bare MgO(100), recoil ejection of Mg from the surface, kick along the outward normal to the Mg atom, which has 5 Mg-O bonds to the surface and lies 0.04 Å below the highest atom, 1.41 nm² cell at 0 K, one trajectory after a recoil of 12.64 eV by r²SCAN molecular dynamics => site-projected magnetic moment of the Mg (atomic spheres) at 5.45 fs 0.00 Bohr magnetons, site-projected magnetic moment of the Mg (atomic spheres) at 11.26 fs 0.00 Bohr magnetons, site-projected magnetic moment of the Mg (atomic spheres) at 16.7 fs 0.00 Bohr magnetons, site-projected magnetic moment of the Mg (atomic spheres) at 24.54 fs 0.00 Bohr magnetons, site-projected magnetic moment of the Mg (atomic spheres) at 34.73 fs 0.18 Bohr magnetons, site-projected magnetic moment of the Mg (atomic spheres) at 45.5 fs 0.20 Bohr magnetons